4H-carborundum, Ge(C), 4H, C(h) site, q = +1, S = 1/2
functional: r²SCAN
remark: rough, as its electronic state depends on the k-points
on-site force constant of Ge along the softest direction: 18.7 eV/Å²
Ge self-force constant in the principal direction of intermediate stiffness: 23.9 eV/Å²
on-site spring constant k_max of germanium in the direction of greatest stiffness: 26.5 eV/Å²

amorphous In-Ga-Zn oxide (In:Ga:Zn = 4:1:1), In atom (bonded to 5 O and 1 H; to 6 O without the defect; 2.01 Å from the defect) at interstitial H (charge -1; as H on metal; nearest metals In at 1.8 Å, In at 2.0 Å, In at 2.9 Å, In at 3.0 Å and Ga at 3.0 Å)
functional: r²SCAN
remark: not checked against measurements; a learned potential made the glass; usually not the lowest form at this charge; without the cell's charged background, about 0.2 eV higher per unit of positive charge; with the core hole its sign may differ
initial-state chemical shift of the In 1s binding energy from its mean in the defect-free film: 0.09 eV
initial-state In 1s core-level binding energy shift relative to the same atom in the defect-free structure: 0.04 eV